Calculated properties

At the revPBE level, a cadmium silicon phosphide(11-20) slab (R3m, no. 160) (7.8 Å film) shows an ionization potential of 4.99 eV.
In experiments on bulk CsAu (CsCl type, Pm-3m), the optical gap is 2.6 eV (298 K). According to DFT (PBEsol), the (110) surface of CsCl-type CsAu (Pm-3m) (9.3 Å film) has a theoretical electronic band gap of 1.40 eV.
At the DFT-LDA level, the (11-20) surface of In3P2Sb (P3m1) (6.5 Å film) (remark: doubtful: it includes the strain energy of another functional's geometry) shows a surface energy γ of 0.68 J m-2.
At the DFT (PBEsol) level, As2 Cd4 S1 (P3m1, no. 156) shows a volume per atom of 28.5 A^3/atom.
According to PET-OMat-S (machine-learned potential), a neutral As vacancy (site 1 of 4) in Ga3SbAs2 (P3m1) (48-atom cell, from the pure elements) has a formation energy E_f of 2.77 eV.
According to r2SCAN meta-GGA, Si4GeC3 (P-43m) has a theoretical electronic band gap of 0.00 eV.
At the DFT (PBE) level, a neutral nitrogen-site vacancy (VN) (site 6 of 6) in ordered YGaAl0.5In0.5N3 (P1, no. 1) (36-atom cell, from the pure elements) shows a formation energy E_f of 2.56 eV.
Measurements on Pt (Fm-3m) find a vacancy formation energy of 1.3 eV (approximate value). According to SevenNet-0 (machine-learned potential), a neutral vacancy (VPt) in fcc platinum (27-atom cell, from the pure elements) has a formation energy E_f of 0.80 eV.
According to PW91, the (101) face of cesium iron arsenide CsFe2As2 (I4/mmm, no. 139) (3.6 Å film) (remark: doubtful: it includes the strain energy of another functional's geometry) has a surface energy γ of 0.74 J m-2.
According to r2SCAN meta-GGA, As3 Ga2 In4 P3 (P1, no. 1) has an electron effective mass of 0.05 m₀.
At the DFT (PBEsol) level, ordered ZnS0.75Te0.25 (Amm2, no. 38) shows a bulk elastic modulus of 68 GPa.
According to DFT (PBE), a tantalum diarsenide(100) slab (C2/m, no. 12) (16.2 Å film) has a work function of 4.78 eV.
At the DFT (PBE) level, a neutral lithium-site vacancy (VLi) in lithium aluminum disulfide (P3m1, no. 156) (36-atom cell, from the pure elements) shows a formation energy E_f of 3.24 eV.
At the DFT-LDA level, ordered In0.5Ga0.5As0.125P0.875 (Pm, no. 6) (remark: doubtful: it includes the strain energy of another functional's geometry) shows a ΔEf of -0.28 eV/atom.
At the DFT (PBEsol) level, strontium subnitride (R-3m, no. 166) shows a volume per atom of 28.6 A^3/atom.
According to optB86b-vdW, GeBiSbTe4 (C2/m) (remark: doubtful: it includes the strain energy of another functional's geometry) has a ΔEf of -0.15 eV/atom.